Computed values

the reaction Al(acac)(CH3)2* → Al(CH3)2* + acac* on Rh(111), acac: acetylacetonate
functional: harmonic transition-state theory on optB88-vdW//rev-vdW-DF2
remark: the same calculation in rev-vdW-DF2 missed its lab check on barriers; a bond is so stretched that an adsorbate may be little more than its pieces
log10 of the forward rate constant in s⁻¹ (200 °C): 3.3
log10 of the forward rate constant in s⁻¹ (300 °C): 5.3
log10 of the forward rate constant in s⁻¹ (400 °C): 6.7

reaction Cu(cod)* → Cu* + cod* on Al-terminated θ-CuAl2(001), cod: 1,5-cyclooctadiene
functional: harmonic transition-state theory on r2SCAN+rVV10//rev-vdW-DF2
remark: the same calculation in rev-vdW-DF2 missed its lab check on barriers; the saddle has no imaginary mode on a rigid slab; the surface itself rearranges
log10 of the forward rate constant in s⁻¹ (200 °C): 4.6
log10 of the forward rate constant in s⁻¹ (300 °C): 6.1
log10 of the forward rate constant in s⁻¹ (400 °C): 7.2

splitting of CH3CH(C)OH* into co-products CH3CHC* and OH* on the (0001) face of cobalt
functional: harmonic transition-state theory on RPBE//rev-vdW-DF2
log10 of the forward rate constant in s⁻¹ (200 °C): 5.0
log10 of the forward rate constant in s⁻¹ (300 °C): 6.4
log10 of the forward rate constant in s⁻¹ (400 °C): 7.5
log10 of the backward rate constant in s⁻¹ (300 °C, per site at unit coverages): 2.3

the reaction CH2CH* → CH2C* + H* on W(110)
functional: harmonic transition-state theory on r2SCAN+rVV10//rev-vdW-DF2
remark: the same calculation in rev-vdW-DF2 missed its lab check on barriers
log10 of the forward rate constant in s⁻¹ (200 °C): 5.9
log10 of the forward rate constant in s⁻¹ (300 °C): 7.2
log10 of the forward rate constant in s⁻¹ (400 °C): 8.2
log10 of the backward rate constant in s⁻¹ (300 °C, per site at unit coverages): 3.6

splitting of MoO2(C2H4)I* into co-products MoO2I* and C2H4* on the (110) face of molybdenum
functional: harmonic transition-state theory on rev-vdW-DF2
remark: this method missed its lab check on barriers
log10 of the forward rate constant in s⁻¹ (200 °C): 5.9
log10 of the forward rate constant in s⁻¹ (300 °C): 7.2
log10 of the forward rate constant in s⁻¹ (400 °C): 8.1

reaction Co(Me-amd)2* → Co(CH3NC(CH3)NCH2)(Me-amd)* + H* on Co/Si-terminated CoSi(100) precovered with 6.4 Cl per nm², 1.56 nm² cell, Me-amd: N,N'-dimethylacetamidinate
functional: harmonic transition-state theory on optB88-vdW//rev-vdW-DF2
remark: the same calculation in rev-vdW-DF2 missed its lab check on clean surfaces' barriers; may be too fast, as any rise to the separated fragments isn't counted
log10 of the forward rate constant in s⁻¹ (200 °C): 1.7
log10 of the forward rate constant in s⁻¹ (300 °C): 3.8
log10 of the forward rate constant in s⁻¹ (400 °C): 5.2
log10 of the reaction probability per collision from the gas (300 °C, if the layer doesn't block it): -0.2

N(CH3)2(a) → CH3NCH2(a) + H(a) on the Si-terminated (112) face of the tetragonal polymorph of MoSi2
functional: harmonic transition-state theory on rev-vdW-DF2
remark: this method missed its lab check on barriers
log10 of the forward rate constant in s⁻¹ (200 °C): 1.5
log10 of the forward rate constant in s⁻¹ (300 °C): 3.4
log10 of the forward rate constant in s⁻¹ (400 °C): 4.7
log10 of the backward rate constant in s⁻¹ (300 °C, per site at unit coverages): 6.4

CH2(ads) → CH(ads) + H(ads) on TiSi(210) (Si termination, b < c < a setting)
functional: harmonic transition-state theory on optB88-vdW//rev-vdW-DF2
remark: the same calculation in rev-vdW-DF2 missed its lab check on barriers
log10 of the forward rate constant in s⁻¹ (200 °C): 3.7
log10 of the forward rate constant in s⁻¹ (300 °C): 5.4
log10 of the forward rate constant in s⁻¹ (400 °C): 6.6
log10 of the backward rate constant in s⁻¹ (300 °C, per site at unit coverages): 7.2

reaction RhCp(CO)2* → RhCp(CO)* + CO* on Al/Rh-terminated RhAl(110)
functional: harmonic transition-state theory on optB88-vdW//rev-vdW-DF2
remark: the same calculation in rev-vdW-DF2 missed its lab check on barriers
log10 of the forward rate constant in s⁻¹ (200 °C): 10.4
log10 of the forward rate constant in s⁻¹ (300 °C): 10.9
log10 of the forward rate constant in s⁻¹ (400 °C): 11.2
log10 of the backward rate constant in s⁻¹ (300 °C, per site at unit coverages): 3.9
log10 of the reaction probability per collision from the gas (300 °C): 0.0

the reaction CCHCC* → CHCC* + C* on Ru(0001)
functional: harmonic transition-state theory on r2SCAN+rVV10//rev-vdW-DF2
remark: the same calculation in rev-vdW-DF2 missed its lab check on barriers
log10 of the forward rate constant in s⁻¹ (200 °C): 1.7
log10 of the forward rate constant in s⁻¹ (300 °C): 3.7
log10 of the forward rate constant in s⁻¹ (400 °C): 5.1
log10 of the backward rate constant in s⁻¹ (300 °C, per site at unit coverages): 1.2

the reaction Pt(CH2)(CH3)2(Cp)* → Pt(CH3)2(Cp)* + CH2* on Si-terminated PtSi(011) (axes b < a < c)
functional: harmonic transition-state theory on r2SCAN+rVV10//rev-vdW-DF2
remark: the same calculation in rev-vdW-DF2 missed its lab check on barriers
log10 of the forward rate constant in s⁻¹ (200 °C): 1.7
log10 of the forward rate constant in s⁻¹ (300 °C): 3.8
log10 of the forward rate constant in s⁻¹ (400 °C): 5.3
log10 of the backward rate constant in s⁻¹ (300 °C, per site at unit coverages): 5.2

reaction Sc(cyclo[C(CH2)CHCHCHCH])(MeCp)* → Sc(MeCp)* + cyclo[C(CH2)CHCHCHCH]* on Al/Sc-terminated Al3Sc(111)
functional: harmonic transition-state theory on RPBE//rev-vdW-DF2
remark: DFT didn't follow the whole path
log10 of the forward rate constant in s⁻¹ (200 °C): 5.6
log10 of the forward rate constant in s⁻¹ (300 °C): 6.8
log10 of the forward rate constant in s⁻¹ (400 °C): 7.7
log10 of the backward rate constant in s⁻¹ (300 °C, per site at unit coverages): 5.2

reaction Ti(CH3)CpCl2* → TiCpCl2* + CH3* on Al-terminated Al3Ti(110)
functional: harmonic transition-state theory on RPBE//rev-vdW-DF2
remark: the barrier may be far too high, as the path may not begin at the reactant's lowest pose; only an estimate, as no saddle converged
log10 of the forward rate constant in s⁻¹ (200 °C): 8.2
log10 of the forward rate constant in s⁻¹ (300 °C): 9.0
log10 of the forward rate constant in s⁻¹ (400 °C): 9.5
log10 of the backward rate constant in s⁻¹ (300 °C, per site at unit coverages): -1.1

CH3N(C)CHCH(a) → CH3N(C)CHC(a) + H(a) on CoAl(110)-Al/Co
functional: harmonic transition-state theory on r2SCAN+rVV10//rev-vdW-DF2
remark: the same calculation in rev-vdW-DF2 missed its lab check on barriers; the energy of spin polarization is rev-vdW-DF2's; the program warned about an electronic state; the slab's lower magnetic state isn't used
log10 of the forward rate constant in s⁻¹ (200 °C): 11.2
log10 of the forward rate constant in s⁻¹ (300 °C): 11.6
log10 of the forward rate constant in s⁻¹ (400 °C): 11.9
log10 of the backward rate constant in s⁻¹ (300 °C, per site at unit coverages): 7.2

SiHCl3(a) → SiCl3(a) + H(a) on NiSi(111)-Ni/Si
functional: harmonic transition-state theory on r2SCAN+rVV10//rev-vdW-DF2
remark: the same calculation in rev-vdW-DF2 missed its lab check on barriers
log10 of the forward rate constant in s⁻¹ (200 °C): 9.1
log10 of the forward rate constant in s⁻¹ (300 °C): 9.6
log10 of the forward rate constant in s⁻¹ (400 °C): 9.9
log10 of the backward rate constant in s⁻¹ (300 °C, per site at unit coverages): -3.1
log10 of the reaction probability per collision from the gas (300 °C): -3.0

reaction Ir(EtCp)(chd)* → Ir(cyclo[C(CHCH3)CHCHCHCH])(chd)* + H* on Ir(211) precovered with 7.7 O per nm², 1.82 nm² cell, chd: 1,3-cyclohexadiene
functional: harmonic transition-state theory on r2SCAN+rVV10//rev-vdW-DF2
remark: the same calculation in rev-vdW-DF2 missed its lab check on clean surfaces' barriers; DFT didn't follow the whole path; may be too fast, as any rise to the separated fragments isn't counted
log10 of the forward rate constant in s⁻¹ (200 °C): 11.2
log10 of the forward rate constant in s⁻¹ (300 °C): 11.1
log10 of the forward rate constant in s⁻¹ (400 °C): 11.0
log10 of the reaction probability per collision from the gas (300 °C, if the layer doesn't block it): 0.0